Relaxed structures from a DFT study of these cases:
- rutile TiO2 with 1 Mg for Ti and 1 W for Ti in 16 formula units; lowest arrangement found, stress-free
- anatase TiO2 with 1 Mg for Ti and 1 W for Ti in 16 formula units; lowest arrangement found, stress-free
- α-PbO2-type TiO2 with 1 Mg for Ti and 1 W for Ti in 16 formula units; lowest arrangement found, stress-free

They can include metastable forms, forms that only their symmetry keeps from distorting, and reference structures, such as a clean host or a free molecule. Many lattices were held, and may come from another functional. Learned potentials proposed many of the starting structures, and made any amorphous part.

A crystal, started in the rutile structure (MgTi14WO32), loosely relaxed in PBEsol with the lattice free:
{"group": "Fmm2", "cell": {"a": 13.006, "b": 13.072, "c": 11.789}, "sites": [["Mg", "4a", 0, 0, 0.876], ["O", "8c", 0, 0.0974, 0.2558], ["O", "8c", 0, 0.0975, 0.4958], ["O", "8c", 0, 0.0997, 0.0093], ["O", "8c", 0, 0.0997, 0.7426], ["O", "8d", 0.1491, 0, 0.3758], ["O", "8d", 0.1522, 0, 0.6248], ["O", "8d", 0.1522, 0, 0.1269], ["O", "8d", 0.1569, 0, 0.8759], ["O", "16e", 0.0974, 0.2477, 0.876], ["O", "16e", 0.098, 0.25, 0.626], ["O", "16e", 0.2495, 0.1522, 0.251], ["O", "16e", 0.2495, 0.1522, 0.5007], ["Ti", "4a", 0, 0, 0.1208], ["Ti", "4a", 0, 0, 0.6314], ["Ti", "8b", 0.25, 0.25, 0.1293], ["Ti", "8b", 0.25, 0.25, 0.3793], ["Ti", "8c", 0, 0.2414, 0.0019], ["Ti", "8c", 0, 0.2417, 0.7509], ["Ti", "8d", 0.2437, 0, 0.7505], ["Ti", "8d", 0.2437, 0, 0.0018], ["W", "4a", 0, 0, 0.3761]]}

A crystal, started in the rutile structure (MgTi14WO32), relaxed in PBEsol with the lattice free:
{"group": "Fmm2", "cell": {"a": 13.007, "b": 13.051, "c": 11.792}, "sites": [["Mg", "4a", 0, 0, 0.0016], ["O", "8c", 0, 0.0968, 0.3753], ["O", "8c", 0, 0.0975, 0.6254], ["O", "8c", 0, 0.1001, 0.8694], ["O", "8c", 0, 0.1006, 0.1387], ["O", "8d", 0.1501, 0, 0.2527], ["O", "8d", 0.151, 0, 0.5015], ["O", "8d", 0.1525, 0, 0.7522], ["O", "8d", 0.1566, 0, 0.0031], ["O", "16e", 0.0974, 0.2485, 0.0023], ["O", "16e", 0.0981, 0.2496, 0.7516], ["O", "16e", 0.2494, 0.1521, 0.6271], ["O", "16e", 0.2495, 0.1523, 0.3772], ["Ti", "4a", 0, 0, 0.5051], ["Ti", "4a", 0, 0, 0.7561], ["Ti", "8b", 0.25, 0.25, 0.2493], ["Ti", "8b", 0.25, 0.25, 0.4993], ["Ti", "8c", 0, 0.2416, 0.8752], ["Ti", "8c", 0, 0.2462, 0.6256], ["Ti", "8d", 0.2438, 0, 0.8786], ["Ti", "8d", 0.2475, 0, 0.6227], ["W", "4a", 0, 0, 0.2504]]}

A crystal, started in the rutile structure (MgTi14WO32), relaxed in r2SCAN+rVV10 with the lattice free:
{"group": "Fmm2", "cell": {"a": 12.982, "b": 13.021, "c": 11.83}, "sites": [["Mg", "4a", 0, 0, 0.0012], ["O", "8c", 0, 0.0968, 0.3746], ["O", "8c", 0, 0.0975, 0.6252], ["O", "8c", 0, 0.1, 0.8699], ["O", "8c", 0, 0.1002, 0.1378], ["O", "8d", 0.1498, 0, 0.2523], ["O", "8d", 0.151, 0, 0.5013], ["O", "8d", 0.1525, 0, 0.7518], ["O", "8d", 0.1562, 0, 0.0028], ["O", "16e", 0.0975, 0.2486, 0.002], ["O", "16e", 0.0981, 0.2495, 0.7513], ["O", "16e", 0.2495, 0.1523, 0.3769], ["O", "16e", 0.2495, 0.1521, 0.6268], ["Ti", "4a", 0, 0, 0.5041], ["Ti", "4a", 0, 0, 0.7562], ["Ti", "8b", 0.25, 0.25, 0.0013], ["Ti", "8b", 0.25, 0.25, 0.2514], ["Ti", "8c", 0, 0.2418, 0.8758], ["Ti", "8c", 0, 0.2456, 0.6262], ["Ti", "8d", 0.2434, 0, 0.879], ["Ti", "8d", 0.2478, 0, 0.6229], ["W", "4a", 0, 0, 0.2492]]}

A crystal, started in the rutile structure (MgTi14WO32), relaxed in LDA with the lattice free:
{"group": "Fmm2", "cell": {"a": 12.892, "b": 12.933, "c": 11.709}, "sites": [["Mg", "4a", 0, 0, 0.0012], ["O", "8c", 0, 0.0973, 0.375], ["O", "8c", 0, 0.0976, 0.6252], ["O", "8c", 0, 0.1003, 0.8696], ["O", "8c", 0, 0.1008, 0.1374], ["O", "8d", 0.1503, 0, 0.2522], ["O", "8d", 0.1509, 0, 0.5006], ["O", "8d", 0.1521, 0, 0.7515], ["O", "8d", 0.156, 0, 0.0031], ["O", "16e", 0.0977, 0.2487, 0.0019], ["O", "16e", 0.0983, 0.2498, 0.7513], ["O", "16e", 0.2494, 0.152, 0.6267], ["O", "16e", 0.2496, 0.1521, 0.3768], ["Ti", "4a", 0, 0, 0.5054], ["Ti", "4a", 0, 0, 0.7561], ["Ti", "8b", 0.25, 0.25, 0.0016], ["Ti", "8b", 0.25, 0.25, 0.2517], ["Ti", "8c", 0, 0.2422, 0.8762], ["Ti", "8c", 0, 0.2466, 0.6264], ["Ti", "8d", 0.2434, 0, 0.8788], ["Ti", "8d", 0.2476, 0, 0.623], ["W", "4a", 0, 0, 0.2502]]}

A crystal, started in the columbite structure (1 Mg, 32 O, 14 Ti and 1 W atoms), loosely relaxed in PBEsol with the lattice free:
48
Lattice="4.5488 5.5211 -0.0066 4.5433 -5.5166 -0.0018 0.0091 0.0042 -9.8159" pbc="T T T"
O 8.154 -0.584 -9.482
O 3.346 2.063 -9.495
O 3.311 -3.419 -9.422
O 3.517 -0.679 -9.437
Ti 2.255 -1.805 -8.63
Mg 6.851 -1.834 -8.556
Ti 4.457 -4.591 -8.531
Ti 4.663 0.837 -8.509
O 1.037 -0.68 -7.768
O 5.797 2.11 -7.77
O 5.764 -3.48 -7.749
O 5.527 -0.597 -7.709
O 3.307 -2.116 -6.967
O 3.495 0.647 -6.958
O 8.035 0.642 -6.963
O 3.356 3.373 -6.847
Ti 4.507 -0.955 -6.164
Ti 2.245 1.821 -6.201
Ti 4.542 4.517 -6.163
Ti 6.825 1.858 -6.117
O 5.759 -2.093 -5.303
O 1.043 0.672 -5.292
O 5.595 0.678 -5.307
O 5.803 3.41 -5.301
O 3.316 -3.415 -4.511
O 3.509 -0.632 -4.492
O 8.055 -0.638 -4.505
O 3.298 2.108 -4.469
Ti 6.79 -1.77 -3.756
Ti 4.565 0.984 -3.769
Ti 4.552 -4.587 -3.731
Ti 2.271 -1.768 -3.657
O 5.581 -0.659 -2.856
O 1.045 -0.648 -2.866
O 5.778 2.097 -2.852
O 5.793 -3.423 -2.833
O 3.312 -2.096 -2.059
O 3.467 0.691 -2.053
O 8.072 0.667 -2.068
O 3.299 3.401 -2.063
Ti 6.813 1.787 -1.252
Ti 4.57 -0.986 -1.22
W 2.303 1.839 -1.189
Ti 4.492 4.575 -1.209
O 5.773 -2.148 -0.491
O 5.58 0.636 -0.411
O 1.106 0.674 -0.443
O 5.787 3.418 -0.42

A crystal, started in the columbite structure (1 Mg, 32 O, 14 Ti and 1 W atoms), loosely relaxed in PBEsol with the lattice free:
48
Lattice="4.5589 5.5281 0.0097 4.5391 -5.5117 0.0036 -0.0143 -0.0054 -9.807" pbc="T T T"
O 3.279 -3.433 -9.404
O 3.478 -0.665 -9.395
O 8.045 -0.629 -9.403
O 3.277 2.079 -9.397
Ti 4.474 -4.612 -8.632
Ti 6.74 -1.745 -8.628
Ti 4.574 0.954 -8.607
Ti 2.292 -1.826 -8.499
O 5.589 -0.622 -7.845
O 5.743 -3.399 -7.69
O 1.005 -0.664 -7.743
O 5.741 2.093 -7.741
O 3.22 -2.162 -6.979
O 3.29 3.411 -6.959
O 3.43 0.74 -6.941
O 8.066 0.65 -6.929
Mg 4.538 -0.894 -6.12
Ti 6.856 1.835 -6.135
W 2.224 1.854 -6.09
Ti 4.523 4.536 -6.144
O 5.86 -2.157 -5.26
O 1.065 0.66 -5.322
O 5.606 0.72 -5.255
O 5.768 3.454 -5.286
O 3.315 -3.403 -4.495
O 8.056 -0.64 -4.49
O 3.326 2.088 -4.532
O 3.467 -0.621 -4.395
Ti 2.294 -1.77 -3.718
Ti 4.632 0.892 -3.692
Ti 4.479 -4.548 -3.566
Ti 6.824 -1.77 -3.638
O 5.778 -3.42 -2.845
O 1.007 -0.646 -2.846
O 5.587 -0.65 -2.829
O 5.772 2.095 -2.822
O 3.295 -2.103 -2.04
O 3.512 0.653 -2.01
O 8.038 0.676 -2.028
O 3.319 3.401 -2.039
Ti 4.471 -0.96 -1.205
Ti 2.304 1.787 -1.215
Ti 6.761 1.858 -1.218
Ti 4.588 4.535 -1.225
O 5.759 -2.093 -0.4
O 1.029 0.644 -0.389
O 5.576 0.676 -0.403
O 5.773 3.407 -0.396

A crystal, started in the columbite structure (MgTi14WO32), loosely relaxed in PBEsol with the lattice free:
{"group": "C2", "cell": {"a": 9.098, "b": 11.033, "c": 9.817, "beta": 90.13}, "sites": [["Mg", "2a", 0, 0.0785, 0], ["O", "4c", 0.1106, 0.557, 0.1671], ["O", "4c", 0.1116, 0.4424, 0.4153], ["O", "4c", 0.114, 0.5584, 0.6596], ["O", "4c", 0.1141, 0.9386, 0.4185], ["O", "4c", 0.1148, 0.0601, 0.6644], ["O", "4c", 0.1153, 0.4403, 0.9163], ["O", "4c", 0.1177, 0.9349, 0.911], ["O", "4c", 0.118, 0.0552, 0.1769], ["O", "4c", 0.13, 0.689, 0.4197], ["O", "4c", 0.1332, 0.808, 0.1675], ["O", "4c", 0.1338, 0.3053, 0.1653], ["O", "4c", 0.1359, 0.6887, 0.915], ["O", "4c", 0.1366, 0.811, 0.6628], ["O", "4c", 0.137, 0.1905, 0.4177], ["O", "4c", 0.1372, 0.31, 0.6647], ["O", "4c", 0.1427, 0.1938, 0.9127], ["Ti", "2a", 0, 0.5871, 0], ["Ti", "2b", 0, 0.087, 0.5], ["Ti", "4c", 0.003, 0.4095, 0.7586], ["Ti", "4c", 0.0036, 0.9144, 0.75], ["Ti", "4c", 0.2394, 0.1643, 0.2454], ["Ti", "4c", 0.242, 0.1639, 0.7614], ["Ti", "4c", 0.2438, 0.8341, 0.0033], ["Ti", "4c", 0.2499, 0.3397, 0.4977], ["W", "2b", 0, 0.5857, 0.5]]}

A crystal, started in the columbite structure (1 Mg, 32 O, 14 Ti and 1 W atoms), loosely relaxed in PBEsol with the lattice free:
48
Lattice="4.5434 5.515 -0.0008 4.5531 -5.523 -0.0073 0.0088 -0.0058 -9.8185" pbc="T T T"
O 3.495 -0.664 -9.401
O 8.066 -0.643 -9.412
O 3.311 2.115 -9.403
O 3.364 -3.378 -9.325
Ti 4.588 -4.531 -8.675
Ti 2.32 -1.901 -8.67
Ti 6.781 -1.785 -8.668
Ti 4.584 0.935 -8.612
O 5.814 -3.426 -7.757
O 1.041 -0.67 -7.706
O 5.597 -0.689 -7.747
O 5.79 2.072 -7.742
O 8.082 0.619 -6.963
O 3.291 -2.114 -6.925
O 3.505 0.642 -6.941
O 3.36 3.435 -6.944
Ti 4.503 -0.976 -6.123
Ti 2.277 1.756 -6.125
Ti 6.858 1.759 -6.15
W 4.573 4.564 -6.136
O 5.744 3.419 -5.358
O 5.803 -2.114 -5.314
O 1.033 0.61 -5.331
O 5.604 0.657 -5.32
O 8.068 -0.677 -4.572
O 3.318 -3.435 -4.519
O 3.508 -0.692 -4.524
O 3.299 2.091 -4.528
Ti 6.741 -1.869 -3.665
Ti 4.595 0.988 -3.697
Ti 4.507 -4.575 -3.579
Ti 2.363 -1.842 -3.559
O 5.753 2.144 -2.971
O 5.799 -3.396 -2.856
O 1.053 -0.656 -2.873
O 5.606 -0.641 -2.859
O 3.357 -2.05 -2.063
O 8.123 0.587 -2.093
O 3.518 0.674 -2.061
O 3.306 3.401 -2.056
Ti 4.538 4.564 -1.262
Ti 4.583 -0.863 -1.187
Ti 2.335 1.805 -1.215
Mg 6.805 1.839 -1.232
O 5.788 -2.103 -0.407
O 1.056 0.677 -0.4
O 5.514 0.597 -0.342
O 5.749 3.468 -0.35

A crystal, started in the columbite structure (1 Mg, 32 O, 14 Ti and 1 W atoms), relaxed in PBEsol with the lattice free:
48
Lattice="4.5558 5.5272 -0.0041 4.5362 -5.511 -0.0086 0.0137 -0.004 -9.8157" pbc="T T T"
O 3.588 -0.662 -9.497
O 3.364 -3.528 -9.445
O 8.083 -0.73 -9.417
O 3.332 2.051 -9.405
Ti 4.612 -4.628 -8.591
Mg 2.284 -1.928 -8.569
Ti 6.909 -1.844 -8.501
Ti 4.561 0.939 -8.496
O 5.814 -3.443 -7.76
O 5.59 -0.714 -7.775
O 1.002 -0.644 -7.706
O 5.775 2.024 -7.704
O 8.066 0.622 -6.955
O 3.367 -2.189 -6.85
O 3.517 0.593 -6.942
O 3.347 3.373 -6.943
Ti 6.889 1.79 -6.157
Ti 4.628 4.594 -6.192
Ti 4.537 -1.037 -6.135
Ti 2.255 1.752 -6.098
O 5.82 -2.154 -5.292
O 1.062 0.618 -5.273
O 5.632 0.627 -5.289
O 5.801 3.397 -5.293
O 3.322 -3.457 -4.466
O 3.543 -0.699 -4.481
O 8.07 -0.676 -4.476
O 3.341 2.077 -4.498
Ti 2.241 -1.838 -3.749
Ti 6.913 -1.849 -3.712
Ti 4.65 0.948 -3.748
Ti 4.522 -4.598 -3.625
O 5.83 2.059 -2.867
O 5.803 -3.475 -2.825
O 1.071 -0.717 -2.84
O 5.615 -0.681 -2.805
O 8.073 0.64 -2.051
O 3.392 -2.12 -2.036
O 3.564 0.595 -2.049
O 3.325 3.354 -2.04
W 4.552 -0.982 -1.195
Ti 2.319 1.731 -1.245
Ti 6.836 1.756 -1.155
Ti 4.606 4.478 -1.199
O 5.796 3.328 -0.507
O 5.769 -2.13 -0.428
O 1.086 0.594 -0.387
O 5.611 0.586 -0.396

A crystal, started in the columbite structure (1 Mg, 32 O, 14 Ti and 1 W atoms), loosely relaxed in r2SCAN+rVV10 with the lattice free:
48
Lattice="4.5509 5.5262 -0.0034 4.5328 -5.5112 -0.0076 0.0118 -0.0038 -9.8203" pbc="T T T"
O 3.576 -0.664 -9.506
O 3.361 -3.517 -9.447
O 8.071 -0.723 -9.422
O 3.33 2.057 -9.411
Ti 4.605 -4.625 -8.596
Mg 2.28 -1.927 -8.572
Ti 6.903 -1.842 -8.504
Ti 4.559 0.943 -8.499
O 5.803 -3.439 -7.759
O 5.587 -0.708 -7.776
O 1.008 -0.643 -7.709
O 5.767 2.032 -7.71
O 8.053 0.615 -6.961
O 3.363 -2.191 -6.865
O 3.511 0.59 -6.947
O 3.345 3.367 -6.948
Ti 6.881 1.787 -6.16
Ti 4.626 4.589 -6.198
Ti 4.53 -1.042 -6.14
Ti 2.253 1.749 -6.102
O 5.809 -2.159 -5.29
O 1.063 0.611 -5.274
O 5.629 0.621 -5.289
O 5.791 3.388 -5.292
O 3.324 -3.452 -4.472
O 3.535 -0.695 -4.485
O 8.058 -0.674 -4.479
O 3.341 2.079 -4.5
Ti 2.238 -1.836 -3.75
Ti 6.904 -1.846 -3.711
Ti 4.645 0.947 -3.748
Ti 4.517 -4.597 -3.626
O 5.82 2.064 -2.863
O 5.794 -3.47 -2.824
O 1.074 -0.711 -2.838
O 5.609 -0.678 -2.799
O 8.061 0.636 -2.052
O 3.392 -2.124 -2.038
O 3.557 0.588 -2.049
O 3.325 3.349 -2.042
W 4.544 -0.99 -1.191
Ti 2.318 1.728 -1.246
Ti 6.829 1.753 -1.153
Ti 4.605 4.472 -1.197
O 5.788 3.325 -0.493
O 5.758 -2.133 -0.424
O 1.088 0.591 -0.386
O 5.606 0.581 -0.393

A crystal, started in the columbite structure (1 Mg, 32 O, 14 Ti and 1 W atoms), loosely relaxed in LDA with the lattice free:
48
Lattice="4.5173 5.4716 -0.003 4.501 -5.4581 -0.0072 0.011 -0.0037 -9.7432" pbc="T T T"
O 3.338 -3.484 -9.373
O 3.547 -0.655 -9.417
O 8.015 -0.717 -9.345
O 3.303 2.033 -9.335
Ti 4.569 -4.59 -8.521
Mg 2.263 -1.911 -8.503
Ti 6.849 -1.834 -8.438
Ti 4.522 0.927 -8.435
O 5.767 -3.407 -7.703
O 5.543 -0.705 -7.72
O 0.999 -0.638 -7.652
O 5.727 2.009 -7.647
O 3.489 0.583 -6.887
O 8 0.609 -6.903
O 3.318 3.332 -6.887
O 3.336 -2.168 -6.802
Ti 4.502 -1.02 -6.089
Ti 2.239 1.739 -6.057
Ti 6.829 1.777 -6.111
Ti 4.587 4.546 -6.142
O 5.771 -2.136 -5.252
O 5.586 0.611 -5.254
O 5.75 3.352 -5.253
O 1.053 0.607 -5.233
O 3.312 2.055 -4.462
O 3.293 -3.423 -4.432
O 3.517 -0.692 -4.442
O 8.008 -0.671 -4.445
Ti 2.224 -1.83 -3.716
Ti 6.85 -1.839 -3.68
Ti 4.607 0.93 -3.72
Ti 4.487 -4.563 -3.602
O 5.756 -3.434 -2.807
O 1.062 -0.706 -2.82
O 5.571 -0.675 -2.785
O 5.782 2.037 -2.842
O 3.358 -2.109 -2.025
O 3.534 0.586 -2.034
O 8.008 0.628 -2.032
O 3.297 3.321 -2.023
W 4.512 -0.971 -1.182
Ti 2.295 1.723 -1.235
Ti 4.565 4.445 -1.188
Ti 6.782 1.748 -1.145
O 5.751 3.296 -0.498
O 5.729 -2.116 -0.419
O 1.075 0.588 -0.387
O 5.562 0.577 -0.389
